| Crystal | Space group | System | Method | Result |
|---|---|---|---|---|
| PtSnSe4 | C2/m, #12 | two-dimensional (2D) nanosheet, number of layers: 2 | rev-vdW-DF2 | orientationally averaged effective hole mass (harmonic average) 0.408 m0 |
| IrLa6O12 | R-3, #148 | neutral La vacancy defect (VLa), 38-atom supercell, referenced to the pure elements | r²SCAN+D3(BJ) | E_f 13.35 eV |
| CdHg2Se2Te | Cmc21 | (110) surface, 19.8 Å film | HSE06 | electron affinity (EA) 4.66 eV |
| W2VSnS8 | Imm2 | - | HSE06+D3(BJ) | magnetic moment per atom 0.09 μB/atom |